hydroxylated rutile SnO2(110), with 4.7 terminal OH and 4.7 bridging OH per nm², ordered monolayer of the aminosilane C14H16F17NSi (O-H* + R-SiMe2(NMe2) → O-SiMe2R* + HNMe2, R = 1H,1H,2H,2H-perfluorodecyl) by r2SCAN+rVV10 on rev-vdW-DF2 geometries (remark: this kind of calculation missed its lab check; sensitive to the slab's thickness) → surface coverage giving the lowest energy per molecule, out of 2.33 and 3.11 2.33 molecules/nm²
bare monoclinic HfO2(001), ordered monolayer of the carboxylic acid C7HF5O2 (R-COOH → RCOO* + H*, R = pentafluorophenyl, H* on a surface anion) by rev-vdW-DF2 (remark: this kind of calculation missed its lab check; at one density or more, includes a rearrangement of the surface; at one density or more, the reference surface relaxed to a lower form) → SAM packing density with the lowest energy per adsorbate (1.9 vs 2.53 vs 3.79) 2.53 molecules/nm²
clean Au(111), ordered monolayer of the phosphonic acid C12H11O3P (R-PO(OH)2 → RPO3H* + ½ H2, R = biphenyl-4-yl) by BEEF-vdW on rev-vdW-DF2 geometries (remark: this kind of calculation missed its lab check; without the herringbone reconstruction) → SAM packing density with the lowest energy per adsorbate (3.43 vs 3.92 vs 4.58) 3.43 molecules/nm²
bare tetragonal SrTiO3(001), TiO2-ended, ordered monolayer of the phosphonic acid C8H19O3P (R-PO(OH)2 → RPO3H* + H*, R = octyl, H* on a surface anion) by r2SCAN+rVV10 on rev-vdW-DF2 geometries (remark: this kind of calculation missed its lab check; at one density or more, a proton has passed between the heads, so the equation gives their average form) → SAM packing density with the lowest energy per adsorbate (2.2 vs 3.3 vs 4.95) 3.30 molecules/nm²
clean Ni(111), ordered monolayer of the carboxylic acid C12H24O2 (R-COOH → RCOO* + ½ H2, R = undecyl) by r2SCAN+rVV10 on rev-vdW-DF2 geometries (remark: this kind of calculation missed its lab check) → SAM packing density with the lowest energy per adsorbate (3.85 vs 4.81 vs 5.5) 4.81 molecules/nm²
unmodified AlN (101̄0) surface, ordered monolayer of the alcohol C12H26O (R-OH → RO* + H*, R = dodecyl, H* on a surface anion) by rev-vdW-DF2 (remark: this kind of calculation missed its lab check) → SAM packing density with the lowest energy per adsorbate (2.59 vs 3.24 vs 4.32) 3.24 molecules/nm²
unmodified RuAl (110) surface, ordered monolayer of the amine C6H7N (R-NH2 → RNH2*, R = phenyl) by BEEF-vdW on rev-vdW-DF2 geometries (remark: this kind of calculation missed its lab check; r2SCAN+rVV10's magnetism here may be an artefact; at one density or more, a ring has leant over, and binds through its carbons) → surface coverage giving the lowest energy per molecule, out of 3.19 and 3.99 3.19 molecules/nm²
bare Mo(110), ordered monolayer of the carboxylic acid C7H5F9O2 (R-COOH → RCOO* + ½ H2, R = 1H,1H,2H,2H-perfluorohexyl) by r2SCAN+rVV10 on rev-vdW-DF2 geometries (remark: this kind of calculation missed its lab check; at one density or more, a carboxylate has bent over, and binds through its carbon too) → SAM packing density with the lowest energy per adsorbate (2.38 vs 2.86 vs 3.58) 3.58 molecules/nm²
bare (010) facet of the β polymorph of Ga₂O₃, ordered monolayer of the carboxylic acid C11H5F17O2 (R-COOH → RCOO* + H*, R = 1H,1H,2H,2H-perfluorodecyl, H* on a surface anion) by optB88-vdW on rev-vdW-DF2 geometries (remark: this kind of calculation missed its lab check) → surface coverage giving the lowest energy per molecule, out of 1.46 and 2.91 1.46 molecules/nm²
hydroxylated wurtzite ZnO(0001), with 5.6 bridging OH per nm², ordered monolayer of the silanetriol C10H7F17O3Si (O-H* + R-Si(OH)3 → O-Si(OH)2R* + H2O, R = 1H,1H,2H,2H-perfluorodecyl) by BEEF-vdW on rev-vdW-DF2 geometries (remark: this kind of calculation missed its lab check; the polar slab has an unscreened field; the silanes aren't cross-linked; at one density or more, protons moved, so the layer isn't quite the equation's product; at one density or more, includes a rearrangement of the surface) → SAM packing density with the lowest energy per adsorbate (2.22 vs 2.77 vs 3.7) 2.77 molecules/nm²
unmodified ZrO₂(1̄11) in the monoclinic phase, ordered monolayer of the thiol C11H24OS (R-SH → RS* + H*, R = 11-hydroxyundecyl, H* on a surface anion) by optB88-vdW on rev-vdW-DF2 geometries (remark: this kind of calculation missed its lab check; at one density or more, protons moved, so the layer isn't quite the equation's product) → surface coverage giving the lowest energy per molecule, out of 2.25 and 4.51 2.25 molecules/nm²
Ta-terminated (0001) face of θ-TaN, ordered monolayer of the carboxylic acid C11H5F17O2 (R-COOH → RCOO* + ½ H2, R = 1H,1H,2H,2H-perfluorodecyl) by optB88-vdW on rev-vdW-DF2 geometries (remark: this kind of calculation missed its lab check; at one density or more, a carboxylate has bent over, and binds through its carbon too) → SAM packing density with the lowest energy per adsorbate (2.69 vs 3.36 vs 3.84) 3.36 molecules/nm²
clean Ir(111), ordered monolayer of the carboxylic acid C7H6O2 (R-COOH → RCOO* + ½ H2, R = phenyl) by r2SCAN+rVV10 on rev-vdW-DF2 geometries (remark: this kind of calculation missed its lab check) → SAM packing density with the lowest energy per adsorbate (3.93 vs 4.49 vs 5.24) 3.93 molecules/nm²
clean Al(111), ordered monolayer of the carboxylic acid C7H6O2 (R-COOH → RCOO* + ½ H2, R = phenyl) by rev-vdW-DF2 (remark: this kind of calculation missed its lab check) → SAM packing density with the lowest energy per adsorbate (3.63 vs 4.15 vs 4.84) 4.84 molecules/nm²
clean Ag(111), ordered monolayer of the thiol C11H22S (R-SH → RS* + ½ H2, R = undec-10-enyl) by optB88-vdW on rev-vdW-DF2 geometries (remark: this kind of calculation missed its lab check; without the metal adatoms that real thiolates bind) → SAM packing density with the lowest energy per adsorbate (3.97 vs 4.63 vs 5.56) 4.63 molecules/nm²
clean rutile GeO₂(110), ordered monolayer of the carboxylic acid C7H6O2 (R-COOH → RCOO* + H*, R = phenyl, H* on a surface anion) by rev-vdW-DF2 (remark: this kind of calculation missed its lab check; sensitive to the slab's thickness) → SAM packing density with the lowest energy per adsorbate (2.8 vs 3.74 vs 4.2) 2.80 molecules/nm²